Calculated properties

GAM predicts that Ca2SnS4 (space group Pbam) (remark: doubtful: it includes the strain energy of another functional's geometry) has a ΔHf of -1.12 eV atom⁻¹.

DFT-PBEsol gives the (11-20) face of Mg4Ag3Sn intermetallic (space group R-3m) (d_slab = 7.1 Å) a work function Φ of 3.94 eV.

DFT-PBEsol predicts that the (100) surface of Ce2Pd2Cd (space group P4/mbm) (11.5 Å film) has a ⟨dNN⟩ of 2.855 Å, a distance between the top and bottom atomic planes of the slab of 10.08 Å and a shortest interatomic distance of 2.817 Å.

DFT-HSE06 predicts that Rh substituting for Ga in Ga2Te5 (space group I4/m) (1 in 8) (remark: doubtful: it includes the strain energy of another functional's geometry) has a substitution energy E_sub of 1.12 eV.